Q: What does DFT-r2SCAN give for Li2AgVSe4 [I-4]?
A: The hole mass (in the ab plane) is 1.1 m_e and the hole mass (along c) is 35 m_e.

Q: What does r²SCAN+rVV10 give for C10H8BiCl3N2 [P-1]?
A: The hole mass (at 13° from b) is 5.4 m_e, the hole mass (at 17° from [11−1]) is 8.5 m_e and the hole mass (at 26° from [1−11]) is 12 m_e.

Task: estimate the r²SCAN+rVV10 result for CH5MnO4P [Pnma].
Answer: hole mass (along b) 9.9 m_e, hole mass (along a) 37 m_e and hole mass (along c) 47 m_e

Task: estimate the r²SCAN+rVV10 result for Al(OH)2Cl·2H2O [C2/c].
Answer: hole mass (at 16° from the normal to the ab plane) 13 m_e, hole mass (along b) 13 m_e and hole mass (at 16° from a) 40 m_e

Q: What does DFT-r2SCAN give for YNbPt2Sn2 [Pmn21]?
A: The hole mass (along a) is 0.47 m_e, the hole mass (along c) is 1.1 m_e and the hole mass (along b) is 6.1 m_e.

Task: estimate the DFT-r2SCAN result for Ba2Cu2P2Te2O13 [C2/c].
Answer: hole mass (along c) 2.0 m_e and hole mass (normal to the bc plane) 15 m_e

Task: estimate the r²SCAN+rVV10 result for C10H6Cl4GaNSe2 [P-1].
Answer: hole mass (along a) 2.0 m_e and hole mass (at 4° from b) 12 m_e

Task: estimate the DFT-r2SCAN result for ordered Hg0.8Cd0.2F2 [I4/m].
Answer: hole mass (in the ab plane) 9.5 m_e and hole mass (along c) 8.4 m_e

Task: estimate the r²SCAN+rVV10 result for AtBr2In [C2/m].
Answer: hole mass (along [101]) 0.34 m_e, hole mass (along b) 1.9 m_e and hole mass (at 2° from [10−1]) 5.2 m_e

Task: estimate the r²SCAN+rVV10 result for C10H12N2O3S [P-1].
Answer: hole mass (at 20° from b) 5.6 m_e and hole mass (at 28° from the normal to the bc plane) 34 m_e

Q: What does r²SCAN+rVV10 give for C9H10O4 [P21]?
A: The hole mass (along b) is 37 m_e and the hole mass (at 4° from c) is 46 m_e.

Task: estimate the DFT-r2SCAN result for SrZnO2 (strontium zincate) [P3121].
Answer: hole mass (in the ab plane) 4.7 m_e and hole mass (along c) 4.9 m_e

Task: estimate the DFT-r2SCAN result for CoCuPtS4 [Imma].
Answer: hole mass (along a) 1.9 m_e, hole mass (along b) 3.1 m_e and hole mass (along c) 3.6 m_e

Task: estimate the DFT-r2SCAN result for K3LaO3 [Imma].
Answer: hole mass (along a) 2.2 m_e and hole mass (along b) 5.2 m_e

Task: estimate the r²SCAN+rVV10 result for Mg3MnTe4 [P-4m2].
Answer: hole mass (in the ab plane) 2.1 m_e and hole mass (along c) 1.7 m_e

Q: What does DFT-r2SCAN give for In2S3 [P21/m]?
A: The hole mass (at 12° from a) is 1.3 m_e, the hole mass (along b) is 1.7 m_e and the hole mass (at 12° from the normal to the ab plane) is 3.3 m_e.